low-density a-InGaZnO₄ (ρ = 5.53 g/cm³), O atom (bonded to 1 In and 2 Ga at 1.88 to 2.11 Å), defect-free, melt-quenched sample 3 by HSE06 on r2SCAN geometries (remark: such values missed their lab check; a learned potential made the glass) → NQCC C_Q for ¹⁷O 6.32 MHz